First-principles data

HSE06 run on Ag₂Te₂Se [P-1], S incorporated on the Te sublattice (STe), 1 out of 14 finished: density of states N(E) averaged over approximately EF ± 0.4 eV = 0.432 states/eV per atom